Computed values

Q: What does DD-PBE0 give for one Cl atom replacing one O atom in amorphous Ga-Zn oxide (Ga:Zn atomic ratio 2:1) (at an O site originally bonded to Ga at 1.82 Å, Ga at 1.84 Å, Zn at 1.95 Å) (remark: a learned potential made the glass; not checked against measurements; one site in one model)?
A: The reaction energy of filling the O vacancy (negative if favourable) (from ½Cl2, charge 0 when empty and +1 when filled, Fermi level at the conduction band minimum) is -0.76 eV and the reaction energy of filling the O vacancy (negative if favourable) (from ½Cl2, charge +2 when empty and +1 when filled, Fermi level at the conduction band minimum) is -2.93 eV.

Q: What does r2SCAN meta-GGA give for Cl on O's site in amorphous In-Ga oxide (In:Ga = 3:1) (at an O site originally bonded to Ga at 1.89 Å, Ga at 1.98 Å, In at 2.15 Å, In at 2.45 Å) (remark: a learned potential made the glass; not checked against measurements; one site in one model; includes a lasting rearrangement of the glass)?
A: The reaction energy of filling the O vacancy (negative if favourable) (from ½Cl2, charge +2 when empty and +1 when filled, Fermi level at the conduction band minimum) is -0.59 eV.

Task: estimate the r2SCAN meta-GGA result for a-InGaZnO (In:Ga:Zn = 4:2:3) with one O atom replaced by Cl (at an O site originally bonded to In at 2.05 Å, In at 2.10 Å, In at 2.11 Å) (remark: a learned potential made the glass; not checked against measurements; one site in one model; includes a lasting rearrangement of the glass).
Answer: reaction energy of filling the O vacancy (negative if favourable) (from ½Cl2, charge 0 when empty and +1 when filled, Fermi level at the conduction band minimum) -2.24 eV and reaction energy of filling the O vacancy (negative if favourable) (from ½Cl2, charge +2 when empty and +1 when filled, Fermi level at the conduction band minimum) -2.19 eV

Q: What does HSE06 hybrid DFT give for one Cl atom replacing one O atom in amorphous Ga-Zn oxide (Ga:Zn atomic ratio 1:2) (mean over sites) (remark: a learned potential made the glass; not checked against measurements)?
A: The reaction energy of filling the O vacancy (negative if favourable) (from ½Cl2, charge 0 when empty and +1 when filled, Fermi level at the conduction band minimum) is -1.62 eV and the reaction energy of filling the O vacancy (negative if favourable) (from ½Cl2, charge +2 when empty and +1 when filled, Fermi level at the conduction band minimum) is -2.51 eV.

Q: What does HISS give for one N atom replacing one O atom in amorphous In-Ga oxide (In:Ga atomic ratio 1:5) (at an O site originally bonded to Ga at 1.84 Å, Ga at 1.90 Å, Ga at 1.98 Å) (remark: a learned potential made the glass; not checked against measurements, and a related check on crystals missed; one site in one model; includes a lasting rearrangement of the glass)?
A: The reaction energy of filling the O vacancy (negative if favourable) (from ½N2, charge +2 when empty and -1 when filled, Fermi level at the conduction band minimum) is -0.97 eV.

Task: estimate the HSE06 (relaxed in HSE06) result for one Cl atom replacing one O atom in amorphous Ga-Zn oxide (Ga:Zn atomic ratio 5:1) (mean over sites) (remark: a learned potential made the glass; not checked against measurements; the sites that gave a value needn't be typical).
Answer: reaction energy of filling the O vacancy (negative if favourable) (from ½Cl2, charge +2 when empty and +1 when filled, Fermi level at the conduction band minimum) -1.69 eV

Q: What does DD-PBE0 give for a single Cl-for-O substitution in amorphous-phase InGaZnO$_4$ (at an O site originally bonded to Ga at 1.83 Å, Zn at 1.93 Å, Zn at 1.96 Å) (remark: a learned potential made the glass; not checked against measurements; one site in one model; includes a lasting rearrangement of the glass)?
A: The reaction energy of filling the O vacancy (negative if favourable) (from ½Cl2, charge 0 when empty and +1 when filled, Fermi level at the conduction band minimum) is -2.86 eV and the reaction energy of filling the O vacancy (negative if favourable) (from ½Cl2, charge +2 when empty and +1 when filled, Fermi level at the conduction band minimum) is -3.03 eV.

Q: What does HSE06 hybrid DFT give for a-InGaZnO (In:Ga:Zn = 1:1:2) with one O atom replaced by Cl (mean over sites) (remark: a learned potential made the glass; not checked against measurements; the sites that gave a value needn't be typical)?
A: The reaction energy of filling the O vacancy (negative if favourable) (from ½Cl2, charge 0 when empty and +1 when filled, Fermi level at the conduction band minimum) is -1.69 eV.